First-principles data

The etch step (*O)3SiF + HF(g) + H2O(g) → (*O)2SiF2 + *OH + H2O(g) (HF breaking the Si-O back bond, with H2O as the proton's relay; biaxially strained by +2%) on hydroxylated (101) face of α-cristobalite (SiO2) bearing 4.9 Q³ silanols per nm² (periodic slab with a lateral area of 1.70 nm²) was studied in HSE06-D3(BJ)//r²SCAN+rVV10 with a CCSD(T) cluster correction (remark: r2SCAN+rVV10 missed its lab check on barriers; a higher saddle may lie on the way; a lower path may exist), where its activation barrier (from the adsorbed state) equals 1.38 eV, its transition-state energy (relative to the separated reactants) equals 0.20 eV and its reverse barrier (from the adsorbed products) equals 0.71 eV.
The reaction Ge-H* + MgCp2 → Ge-C5H5* + MgH(C5H5) (ligand's swap with surface hydrogen) on Ge(100)-(2×1), with one H on each dimer atom (1.28 nm² cell) was studied in HSE06-D3(BJ)//r²SCAN+rVV10 (remark: not checked against measurements; no saddle was found), where its activation barrier (from the adsorbed state) equals 1.82 eV and its overall barrier (largest rise from any state to a later one, desorption included) equals 1.82 eV.
Within HSE06-D3(BJ)//r²SCAN+rVV10, the etch step (*N)2(*NH)SiCl + H2O(g) → (*N)2SiCl(OH)···*NH2 (H2O adding across the Si-N back bond (to *NH)) on Cl/NH-terminated β-Si3N4(0001) (6.0 Cl/nm², 6.0 NH/nm²) (periodic slab with a lateral area of 1.50 nm²) (remark: r2SCAN+rVV10 missed its lab check on barriers) is found to have an activation barrier (from the adsorbed state) of 1.77 eV and a transition-state energy (relative to the separated reactants) of 1.61 eV.
Within rev-vdW-DF2//r²SCAN+rVV10, the etch step Cl2(g) → Cl (on a further Si) + Cl (on a further Si), with the surface's Si-Si and Si-Si parted, and Si-H formed (the first reaction of Cl2 near the Si-Si back bond of (*Si)SiCl3; once the site has reacted with 2 HCl) on Si(111) with one H on each top Si atom (lateral cell area of 1.15 nm²) (remark: r2SCAN+rVV10 missed its lab check on barriers; another bond may react more easily) is found to have an activation barrier (from the adsorbed state) of 0.60 eV, a transition-state energy (relative to the separated reactants) of 0.35 eV, a reverse barrier of 1.16 eV and an overall barrier (largest rise from any state to a later one) of 0.60 eV.
Within RPBE//r²SCAN+rVV10, the ligand transfer F* + AlCl3 → Cl* + AlFCl2, which hands Cl to a top Mg atom (originally bonded to 5 F) on (110)-oriented MgF2 surface (lateral cell area of 1.58 nm²) (remark: r2SCAN+rVV10 missed its lab check on barriers; no saddle was found; the ligand ends on another atom) is found to have an activation barrier (from the adsorbed state) of 1.18 eV.
The reaction H2 → H* + H* (dissociative adsorption) on bare rutile TiO2(110) (1.15 nm² cell) was studied in ωB97M-V//r²SCAN+rVV10 (remark: r2SCAN+rVV10 missed its lab check on barriers; sensitive to the slab's thickness), where its activation barrier (from the adsorbed state) equals 0.97 eV, its transition-state energy (relative to the separated reactants) equals 0.77 eV and its overall barrier (largest rise from any state to a later one) equals 0.97 eV.
The reaction O-H* + MgCp2 → O-Mg(C5H5)* + CpH (first ligand exchange) on hydroxylated (001) surface of monoclinic HfO2, bearing 7.6 bridging OH groups per square nanometre (1.06 nm² slab cell) was studied in RPBE//r²SCAN+rVV10 (remark: r2SCAN+rVV10 missed its lab check on barriers; a higher saddle may lie on the way), where its activation barrier (from the adsorbed state) equals 0.16 eV, its transition-state energy (relative to the separated reactants) equals 0.90 eV and its reverse barrier (from the adsorbed products) equals 1.19 eV.
The reaction O-H* + WF6 → O-WF5* + HF (first ligand exchange) on Si0.5Ge0.5(100) with OH on the Si end and H on the Ge end of every dimer, alternating sides along the dimer row (1.22 nm² slab cell) was studied in RPBE//r²SCAN+rVV10 (remark: r2SCAN+rVV10 missed its lab check on barriers; one random arrangement of the alloy), where its activation barrier (from the adsorbed state) equals 0.44 eV, its transition-state energy (relative to the separated reactants) equals 1.13 eV, its reverse barrier (from the adsorbed products) equals 1.32 eV and its overall barrier (largest rise from any state to a later one, desorption included) equals 1.13 eV.